We ran DFT-LDA on the (0001) surface of V2Mn (space group P-3m1) (5.2 Å film) (remark: doubtful: it includes the strain energy of another functional's geometry) and found that its γ_surf is 3.30 J m-2.

We ran DFT (PBEsol) on HfO6SnSr2 (space group C2/m, #12) (remark: doubtful: it includes the strain energy of another functional's geometry) and found that its E_f is -2.88 eV/atom.

We ran DFT (r2SCAN) on an isolated sheet of Pd3S5Se (remark: doubtful) and found that its ionization potential (IP) is 6.56 eV.

When Si substituting for In in Cs2AgInCl6 double perovskite (space group Fm-3m) (1 in 4) is calculated with DFT (PBE), the calculated largest Eg near the Fermi energy is 0.636 eV and the calculated energy separation between the highest filled and lowest empty states is 0.000 eV.

We ran DFT (r2SCAN) on MgO(001) surface (8.4 Å thick film) and found that its calculated lowest direct band-gap energy E_dir is 4.249 eV. As measured, bulk MgO (Fm-3m) has a band gap of 7.7 eV (direct, optical).

When the (100) surface of Cs5ClBr4 (space group I4/m) (22.6 Å film) is calculated with DFT (PBEsol), the average nearest-neighbor distance is 3.485 Å, the distance between the top and bottom atomic planes of the slab is 21.55 Å and the shortest interatomic contact is 3.377 Å.

We ran DFT-LDA on the neutral V_Si defect (site 2 of 2) in C5Nb2Si3 (space group Cm, #8) (cell size N_atoms = 30) and found that its density of states within about 0.4 eV of the Fermi energy is 0.310 states/eV per atom.

When Si2V (space group Fddd, #70) is calculated with DFT-LDA, the cell parameter a is 4.477 Å, the b-axis length is 7.878 Å, the cell length c is 8.295 Å, the ρ is 4.863 g cm⁻³, the average nearest-neighbor distance is 2.437 Å and the shortest interatomic contact is 2.427 Å. In the lab, Si2V (CrSi2 type, P6222) shows a density of 4.71 g/cm³ (X-ray).